First-principles data

Calculations on In₂RhSc₃ (Cmmm, orthorhombic) with DFT (r2SCAN) yield a resistivity–mean free path product along the worst axis of 29.5 ×10⁻¹⁶ Ω m².
Calculations on C₁₃H₁₀N₂O₂ (P1̄, triclinic) with r2SCAN+rVV10 yield a Bader volume averaged over C sites of 10.1 Å³, a Bader volume averaged over H sites of 5.7 Å³, a Bader volume averaged over O sites of 17.1 Å³ and a Bader volume averaged over N sites of 19.0 Å³.
With DFT (r2SCAN), we obtain for HgCuAgSiS₄ (I4̄, tetragonal) a m_h (∥ ab) of 1.1 m_e and a hole effective mass along the c axis of 1.4 m_e.
Calculations on Li₂O₂ (R3m, rhombohedral) with DFT (r2SCAN) yield a m_e* of 0.90 m_e.
With r2SCAN + spin-orbit coupling, we obtain for Sr₂Zn₃P₂O₁₄Te₂ (P2₁/c, monoclinic) a SOC-induced valence-band spin splitting of 0.00 meV, an α (VB spin splitting) of 0.00 eV Å, a spin splitting of the conduction band of 0.00 meV and a coefficient α of the linear-in-k spin splitting in the conduction band of 0.00 eV Å.
With r2SCAN+rVV10 shifted to the HSE06 gap, we obtain for C₈H₇NO₃S (P2₁/m, monoclinic) a long-wavelength limit of the optical refractive index n_∞ of 1.76, a high-frequency dielectric constant of 3.09, an index of refraction at 589 nm of 1.80, a double refraction at long wavelengths of 0.324, a birefringence at a wavelength of 589 nm of 0.364 and an Abbe's number of 24.
Calculations on Np₃Tl₄LiTe₈ (R3̄m, rhombohedral) with r2SCAN+rVV10 yield a 6s orbital population per Tl atom (occupied states) of 1.9, an occupied Tl 6s band centre relative to E_F of -4.63 eV, a 6p orbital population per Tl atom (occupied states) of 1.1, a 6d orbital population per Np atom (occupied states) of 2.2, a 5f orbital population per Np atom (occupied states) of 4.1 and an occupied Np 5f band centre relative to E_F of -0.85 eV.
Calculations on LaIrO4 (P21/c) with DFT (r2SCAN) yield a Bader volume averaged over La sites of 18.1 Å³, a Bader volume averaged over Ir sites of 11.6 Å³ and a Bader volume averaged over O sites of 12.5 Å³.